First-principles data

compound  space group  method  n-type DOS effective mass [m_e]  effective density of states in the conduction band at 300 K [per cm³]  energy offset of the second conduction band from the first [eV]  effective mass of holes [m_e]  DOS effective mass m*$_{DOS}$ (holes) [m_e]  N$_{v}$ at 300 K [per cm³]
In(SH)S  Pmn2$_{1}$  r²SCAN  0.21  2.5e+18  2.16  1.4  2.2  8.2e+19